At the r2SCAN meta-GGA level, Nb12O29 in C2/m (-1.6% biaxial strain in the (100) plane) shows a longest distance from O to its first shell of neighbours of 2.348 Å and a strain normal to the (100) plane of 1.605 %.